Calculated properties

1. gas-phase ion-pair formation e⁻ + CrO2Et2 → Cr(O)Et2⁺ (rearranged) + O⁻ + e⁻: ωB97M-V//ωB97X-D3(BJ) (remark: not checked against measurements; unsure, as CCSD(T) disagrees; the double hybrid and the other functionals disagree) 0 K thermochemical threshold energy 10.66 eV
2. the gas-phase dissociative ionization e⁻ + HfCl3(O2CH) → HfCl2(O2CH) + Cl⁺ + 2 e⁻: CCSD(T)//ωB97X-D3(BJ) (remark: not checked against measurements) 0 K thermochemical threshold energy 18.09 eV
3. gas-phase DEA channel Ga(SiCl3)Cl2 + e⁻ → GaCl2 + SiCl3⁻: CCSD(T)//ωB97X-D3(BJ) (remark: not checked against measurements) 0 K thermochemical threshold energy 0.01 eV
4. gas-phase dissociative ionization e⁻ + S(OiPr)2 → S(OiPr) + OiPr⁺ (rearranged) + 2 e⁻: ωB97M-V//ωB97X-D3(BJ) (remark: not checked against measurements) 0 K thermochemical threshold energy 8.34 eV
5. gas-phase dissociative ionization e⁻ + Mg(SiMe3)Cl → MgCl⁺ + SiMe3 + 2 e⁻: PBE0-D3(BJ)//ωB97X-D3(BJ) (remark: not checked against measurements) 0 K thermochemical threshold energy 10.14 eV
6. Ta(SH)4⁻ formation through loss of neutral SH in DEA to gaseous Ta(SH)5: CCSD(T)//ωB97X-D3(BJ) (remark: not checked against measurements; a ground state's spin is unsure) 0 K thermochemical threshold energy 1.09 eV
7. ligand-cation channel of electron-impact ionization of SnF(hmds) vapor, giving rearranged hmds⁺, neutral SnF and 2 e⁻, hmds: bis(trimethylsilyl)amido: PBE0-D3(BJ)//ωB97X-D3(BJ) (remark: not checked against measurements) 0 K thermochemical threshold energy 9.09 eV
8. gas-phase ion-pair formation e⁻ + Nb(NMe2)2 → Nb(NMe2)⁻ + NMe2⁺ (rearranged) + e⁻: ωB97M-V//ωB97X-D3(BJ) (remark: not checked against measurements) 0 K thermochemical threshold energy 8.70 eV
9. gas-phase dissociative electron attachment e⁻ + CoH(iPr-amd) → CoH + iPr-amd⁻, iPr-amd: N,N'-diisopropylacetamidinato: PBE0-D3(BJ)//ωB97X-D3(BJ) (remark: not checked against measurements) 0 K thermochemical threshold energy 1.79 eV
10. gas-phase dissociative ionization e⁻ + Se(NH2)(OtBu) → Se(OtBu) + NH2⁺ + 2 e⁻: r2SCAN-D4//ωB97X-D3(BJ) (remark: not checked against measurements) 0 K thermochemical threshold energy 13.48 eV
11. gas-phase dissociative ionization e⁻ + LaCl2(NMe2) → LaCl2 + NMe2⁺ (rearranged) + 2 e⁻: PBE0-D3(BJ)//ωB97X-D3(BJ) (remark: not checked against measurements) 0 K thermochemical threshold energy 9.48 eV
12. the gas-phase dissociative ionization e⁻ + WF5(NiPr2) → WF4(NiPr2)⁺ + F + 2 e⁻: B2GP-PLYP-D3(BJ)//ωB97X-D3(BJ) (remark: not checked against measurements) 0 K thermochemical threshold energy 11.67 eV
13. gas-phase dissociative ionization e⁻ + CoCp(PH3) → CoCp + PH3⁺ + 2 e⁻: CCSD(T)//ωB97X-D3(BJ) (remark: not checked against measurements; some of this molecule's thresholds have a large triples correction) 0 K thermochemical threshold energy 11.41 eV
14. gas-phase dissociative ionization e⁻ + BMe2(CH2SiMe3) → BMe(CH2SiMe3)⁺ + CH3 + 2 e⁻: B2GP-PLYP-D3(BJ)//ωB97X-D3(BJ) (remark: not checked against measurements) 0 K thermochemical threshold energy 9.72 eV
15. the gas-phase dissociative ionization e⁻ + Mg(NHMe)(NEtMe) → Mg(NHMe)⁺ + NEtMe + 2 e⁻: B2GP-PLYP-D3(BJ)//ωB97X-D3(BJ) (remark: not checked against measurements) 0 K thermochemical threshold energy 9.95 eV
16. the gas-phase dissociative ionization e⁻ + MoCl5(NiPr2) → MoCl5⁺ + NiPr2 + 2 e⁻: B2GP-PLYP-D3(BJ)//ωB97X-D3(BJ) (remark: not checked against measurements) 0 K thermochemical threshold energy 10.06 eV
17. the gas-phase dissociative electron attachment e⁻ + Ti(NHtBu)(OMe)3 → Ti(NHtBu)(OMe)2⁻ + OCH3: ωB97M-V//ωB97X-D3(BJ) (remark: not checked against measurements; a ground state's spin is unsure) 0 K thermochemical threshold energy 3.89 eV
18. gas-phase dissociative electron attachment e⁻ + AsH(OiPr)2 → AsH(OiPr) + OiPr⁻: B2GP-PLYP-D3(BJ)//ωB97X-D3(BJ) (remark: not checked against measurements) 0 K thermochemical threshold energy 1.43 eV
19. the gas-phase dissociative electron attachment e⁻ + Co(CO)(NO)(NCMe) → Co(CO)(NCMe)⁻ (rearranged) + NO, NCMe: acetonitrile: B2GP-PLYP-D3(BJ)//ωB97X-D3(BJ) (remark: not checked against measurements; a ground state's spin is unsure) 0 K thermochemical threshold energy 1.01 eV
20. gas-phase dissociative electron attachment e⁻ + Y(OMe)3 → Y(OMe)2 + OCH3⁻: CCSD(T)//ωB97X-D3(BJ) (remark: not checked against measurements) 0 K thermochemical threshold energy 3.26 eV
21. gas-phase ion-pair formation e⁻ + SnEt2Cl → SnEtCl⁻ + C2H5⁺ + e⁻: CCSD(T)//ωB97X-D3(BJ) (remark: not checked against measurements) 0 K thermochemical threshold energy 8.09 eV
22. gas-phase ion-pair formation e⁻ + YCl3(OMe2) → YCl3⁻ + Me2O⁺ + e⁻: CCSD(T)//ωB97X-D3(BJ) (remark: not checked against measurements) 0 K thermochemical threshold energy 9.86 eV
23. gas-phase dissociative electron attachment e⁻ + MgCpPh → MgPh + Cp⁻: ωB97M-V//ωB97X-D3(BJ) (remark: not checked against measurements) 0 K thermochemical threshold energy 1.87 eV
24. gas-phase dissociative ionization e⁻ + BMe2(OPh) → BMe(OPh)⁺ + CH3 + 2 e⁻: r2SCAN-D4//ωB97X-D3(BJ) (remark: not checked against measurements) 0 K thermochemical threshold energy 9.94 eV